Calculated properties

RPBE against the same mixture gives Nb5Al3B [No. 193] (compare: mixture) a RPBE energy relative to the mixture of competing phases of 14 meV/atom.

DFT-r2SCAN predicts that CaBe(CO3)2 [No. 20] has a cell volume per atom of 13.1 Å3/atom.

DFT-r2SCAN gives chalcopyrite-type AgFeS2 a ΔE_f of -0.44 eV per atom.

r2SCAN (on a learned potential's structures, which DFT didn't relax again where its forces were small, with any size correction from that potential's own relaxations) gives Na2ZnSiO4 [No. 7] (ion: Na, by: vacancy, directions: 1) a Na vacancy migration barrier along the lowest-energy path of 0.30 eV.

DFT-r2SCAN gives La5Cr3Tc3O18 [No. 143] a highest magnetic moment on any atom of 2.33 μ_B and a saturation magnetization of 0.00 T.

DFT-PBE gives wurtzite-kesterite Ag2ZnSiS4 a ΔE_f of -0.51 eV per atom.

r2SCAN+U gives CoFeTa4O12 [No. 65] a magnetic moment of 0.39 μB/atom.

r2SCAN+rVV10 predicts that Mg2CrPSe [No. 129] has a magnetic moment of 0.00 μB/atom.

r2SCAN linear response, Monte Carlo predicts that Na2OsTaO6 [P21/c] (transition: Néel) has a Néel point calculated by the linear-response method of 561 K.

DFT-PBE predicts that Be2H2S3O12 [No. 5] has a density of 2.20 g/cm^3, an E_hull (compound itself excluded from the hull) of 27 meV/atom and a cohesive energy of 4.62 eV per atom.

DFT-PBE gives Y3Cu4Si4 [Immm] a bulk modulus of 108 GPa.

an optimally tuned hybrid (PBE-based) gives Mg4H(BH4)7 [No. 5] an excess of the minimum direct energy gap over E_g as predicted by the optimally tuned hybrid of 0.16 eV, an optimally tuned α_SR of 53.7 % and a spread Ω of the Wannier function used in the optimal tuning of 4.65 Å².